{"compound": "SiS2", "space_group": "P42/nmc", "method": "HSE06+D3(BJ)", "calculated band gap [eV]": 2.61}
{"compound": "tetragonal Lu₃Ni₂Au", "space_group": "#123", "method": "GGA-PBEsol", "volume [Å³ per atom]": 18.5}
{"compound": "tetragonal ZnTl₂SnP₄", "space_group": "#121", "method": "MACE-MPA-0 (machine-learned potential)", "remark": "without LO-TO splitting", "highest zone-center phonon [cm⁻¹]": 297}
{"compound": "tetragonal LaAg₄", "space_group": "#139", "method": "r²SCAN", "density [g/cm³]": 8.660, "mean distance to the nearest neighbour [Å]": 2.756, "lattice constant a [Å]": 6.637, "lattice constant c [Å]": 4.965, "mean distance from Ag to its 9 nearest neighbours [Å]": 3.011}
{"compound": "rhombohedral GaIn₃N₄", "space_group": "#166", "method": "r²SCAN", "density [g/cm³]": 8.232, "mean distance to the nearest neighbour [Å]": 2.263, "lattice constant a [Å]": 3.222, "lattice constant c [Å]": 31.65, "mean distance from the In site to its 6 nearest neighbours [Å]": 2.311}
{"compound": "tetragonal Hf₃TiCN₂", "space_group": "#107", "method": "r²SCAN", "resistivity from phonons at 300 K (in the basal plane) [μΩ cm]": 43.19, "resistivity from phonons at 300 K (along c) [μΩ cm]": 40.06, "electron-phonon coupling constant λ": 0.731, "electrons' mean free path at 300 K [nm]": 2.952}
{"compound": "rhombohedral Ba₄N₂HI", "space_group": "#166", "method": "TASK", "electron effective mass [electron masses]": 0.73}
{"compound": "tetragonal LaNiAl₃", "space_group": "#107", "method": "optB88-vdW", "formation energy [eV per atom]": -0.61}